| compound | symmetry | case | method | remark | result |
|---|---|---|---|---|---|
| rutile stannic oxide | P4_2/mnm | +1.5% biaxial strain in the (110) plane | LDA | - | hole mass (harmonic mean over directions) 1.409 m_e; energy relative to the unstrained cell 8.562 meV/atom; mean in-plane stress, positive in tension 7.260 GPa |
| Li2HSeCl | Imma | - | PBE | - | hole mass (harmonic mean over directions) 1.129 m_e; shear modulus (Hill average) 4.88 GPa; Young's modulus (Hill average) 12.98 GPa; highest zone-centre vibration of the computed cell 2351 cm⁻¹; Poisson's ratio (Hill average) 0.330; longitudinal speed of sound in a polycrystal 3.057 km/s |
| TiGeO4 | P-421m | - | PBE+U | - | hole mass (harmonic mean over directions) 1.606 m_e |
| TaNb2PO10 | Pm | - | optB86b-vdW | - | hole mass (harmonic mean over directions) 1.938 m_e |
| ZrPtS2Se2 | - | sheet, +3.2% biaxial strain in its plane | GFN1-xTB (tight binding) | - | hole mass (harmonic mean over directions) 1.201 m_e; energy relative to the unstrained cell 11.87 meV/atom; mean in-plane stress, positive in tension 1.516 N/m |
| CdSc2S4 | I-4 | - | PBE | - | hole mass (harmonic mean over directions) 2.466 m_e; shear modulus (Hill average) 9.23 GPa; Young's modulus (Hill average) 24.45 GPa; elastic constant C11 28.78 GPa; elastic constant C12 19.41 GPa |
| ordered Mg0.5Zn0.5O | P3m1 | -2% biaxial strain in the (10-10) plane | r²SCAN | - | hole mass (harmonic mean over directions) 1.274 m_e; energy relative to the unstrained cell 8.894 meV/atom; mean in-plane stress, positive in tension -7.756 GPa |
| ordered W0.5Mo0.5O3 | P2_1/m | +0.75% biaxial strain in the (001) plane | rev-vdW-DF2 | - | hole mass (harmonic mean over directions) 1.769 m_e; energy relative to the unstrained cell 1.229 meV/atom; mean in-plane stress, positive in tension 2.163 GPa |
| AlAsS2Se2 | P-4 | +2% uniaxial strain along [110], other dimensions held | PBE+D3(BJ) | doubtful: the differences between the cells may be largely numerical noise or rounding | hole mass (harmonic mean over directions) 0.673 m_e |
| HfZrTi2O8 | C222 | -1% biaxial strain in the (100) plane | PBE | doubtful | hole mass (harmonic mean over directions) 2.601 m_e |
| MgSn5O6 (magnesium tin oxide) | P4mm | - | MS2 | - | hole mass (harmonic mean over directions) 1.310 m_e |
| Cu3AgBr4 (copper silver bromide) | P-43m | - | LDA | - | hole mass (harmonic mean over directions) 0.493 m_e |
| tungstic oxide (WO3) | P-42_1m | +2% biaxial strain in the (001) plane | LDA | - | hole mass (harmonic mean over directions) 1.653 m_e |
| AlSc2InN4 (aluminum scandium indium nitride) | I4/mmm | - | PBE | - | hole mass (harmonic mean over directions) 0.488 m_e |
| cadmium(II) fluoride (CdF2) | - | 2D sheet | PBE | doubtful | hole mass (harmonic mean over directions) 1.861 m_e |
| Sc3Ga2Al3N8 | P3m1 | - | RPBE | - | hole mass (harmonic mean over directions) 0.637 m_e |
| BaCaTi2O6 (barium calcium titanium oxide) | Pm | - | PBEsol | - | hole mass (harmonic mean over directions) 1.231 m_e |
| Cu2PbO2 (copper lead oxide) | C2/c | -2.25% biaxial strain in the (001) plane | PBE | doubtful | hole mass (harmonic mean over directions) 1.521 m_e |
| GaAl7As4Sb4 | Cm | - | optB88-vdW | - | hole mass (harmonic mean over directions) 0.200 m_e |
| ordered Ba0.5Sr0.5O | R-3m | -4.5% biaxial strain in the (0001) plane | WC | - | hole mass (harmonic mean over directions) 1.056 m_e; energy relative to the unstrained cell 41.98 meV/atom; mean in-plane stress, positive in tension -8.446 GPa |
| NiSnNb2O8 (nickel tin niobium oxide) | C2/m | - | PBE | doubtful | hole mass (harmonic mean over directions) 7.779 m_e |
| PbGeO2 | Cmc2_1 | - | PBE | doubtful | hole mass (harmonic mean over directions) 2.101 m_e |
| Pb2ZrHfO6 (lead zirconium hafnium oxide) | P4mm | - | LDA | - | hole mass (harmonic mean over directions) 0.600 m_e |
| Pb2SnTiO6 | P4/mmm | at 2 GPa | PBEsol | - | hole mass (harmonic mean over directions) 0.460 m_e |